First-principles data

According to transition-state theory on HSE06-D3(BJ)//r²SCAN+rVV10, the reaction O-[C5H15N2Si]* + Ru(EtCp)2 → O-Ru(EtCp)* + [C5H15N2Si]EtCp (Ru(EtCp)2 = bis(ethylcyclopentadienyl)ruthenium) at a full inhibitor layer of tris(dimethylamino)(methyl)silane (bound by SiMe(NMe2)3 + H* → SiC5H15N2* + C2H7N; 1.4 per nm²), less one molecule per cell, on a-SiO<sub>2</sub> with a surface OH coverage of 4.1 per nm² (1.45 nm² surface unit cell, gas-phase pressure of 10 Pa) (remark: not checked against measurements; from a constrained structure, not a true saddle; one patch of a glass that a learned potential made; the final products' energy is unknown; the slab has a lower form; with estimated vibrations) has a log10 of the net rate per site in s⁻¹ at 150 °C, ignoring competing reactions of -52.9, a log10 of the net rate per site in s⁻¹ at 250 °C, ignoring competing reactions of -43.0 and a log10 of the net rate per site in s⁻¹ at 350 °C, ignoring competing reactions of -36.4.